First-principles data

According to BLYP, BaZrV2O8 in P-3m1 (remark: doubtful) has a hole conductivity effective mass (directional harmonic mean) of 2.153 m_e. According to DFT (PBEsol), I1 K1 Ni1 O6 in No. 149 (-1.2% uniaxial strain along [0001]) has a volume per atom of 14.2 A^3/atom.